DFT results

Task: estimate the GGA-PBE result for cubic ZrBaO3 (Pm-3m, no. 221) (lattice fixed to that of BaMoO3).
Answer: average distance from each atom to its closest neighbor 2.205 Å and average of the 6 shortest interatomic distances from the Zr site 2.036 Å

Q: What does GGA-PBEsol give for cubic K2SiF6 (+3% uniaxial deformation along [111], cell otherwise fixed)?
A: The average distance from each atom to its closest neighbor is 1.966 Å, the d_min(K–first shell) is 2.882 Å and the largest K–ligand distance in the first coordination shell is 2.948 Å.

Q: What does r²SCAN give for tetragonal RhHf2 (I4/mcm, no. 140) (+2% biaxial strain parallel to (100), zero out-of-plane strain)?
A: The average distance from each atom to its closest neighbor is 2.781 Å, the d_min(Rh–first shell) is 2.781 Å and the largest Rh–ligand distance in the first coordination shell is 2.888 Å.

Task: estimate the GGA-PBE result for Hg2SeTe (P-4m2) (-4.5% uniaxial strain along [001], other dimensions held).
Answer: average distance from each atom to its closest neighbor 2.731 Å, d_min(Hg–first shell) 2.705 Å and largest Hg–ligand distance in the first coordination shell 2.808 Å

Q: What does rev-vdW-DF2 give for hexagonal SnWSe4 (P-6m2, no. 187) (+2.4% biaxial strain parallel to (0001), zero out-of-plane strain)?
A: The average distance from each atom to its closest neighbor is 2.675 Å, the d_min(Se–first shell) is 2.615 Å and the largest Se–ligand distance in the first coordination shell is 2.735 Å.

Q: What does PBE+D3(BJ) give for TaVO5 (P21/m) (+1.2% shear strain between [100] and [010]) (remark: doubtful: the cell may not be fully relaxed)?
A: The average distance from each atom to its closest neighbor is 1.793 Å and the largest O–ligand distance in the first coordination shell is 2.112 Å.

Task: estimate the GGA-PBEsol result for a two-dimensional (2D) nanosheet of InBiS3 (lattice fixed to that of BiInSe3).
Answer: average distance from each atom to its closest neighbor 2.690 Å, separation of the outermost nuclei along the surface normal 5.996 Å and average first-shell bond length around the S site 2.778 Å

Q: What does r²SCAN give for trigonal CSi3 (P3m1, no. 156) (+2.4% biaxial strain parallel to (0001), zero out-of-plane strain)?
A: The average distance from each atom to its closest neighbor is 2.064 Å, the d_min(C–first shell) is 1.910 Å and the largest C–ligand distance in the first coordination shell is 2.100 Å.

Q: What does GGA-PBE give for monoclinic Sb2AsPO10 (C2, no. 5) (-2.25% uniaxial deformation along [001], cell otherwise fixed)?
A: The average distance from each atom to its closest neighbor is 1.717 Å, the d_min(P–first shell) is 1.552 Å and the largest P–ligand distance in the first coordination shell is 1.558 Å.

Task: estimate the GGA-PBE result for IrRh2Co9 (P-62m) (+2.25% biaxial strain in the (0001) plane, other dimensions held).
Answer: average distance from each atom to its closest neighbor 2.524 Å, d_min(Rh–first shell) 2.630 Å and largest Rh–ligand distance in the first coordination shell 2.658 Å

Q: What does GGA-PBEsol give for tetragonal ZrY2PbO6 (I-42m, no. 121) (lattice fixed to that of PbSc2ZrO6)?
A: The average distance from each atom to its closest neighbor is 2.102 Å and the average of the 6 shortest interatomic distances from the Y site is 2.096 Å.

Task: estimate the GGA-PBE result for a two-dimensional (2D) nanosheet of Ga5InTe5Se (+1.5% equibiaxial in-plane strain).
Answer: average distance from each atom to its closest neighbor 2.611 Å, separation of the outermost nuclei along the surface normal 5.376 Å, d_min(Te–first shell) 2.694 Å and largest Te–ligand distance in the first coordination shell 2.866 Å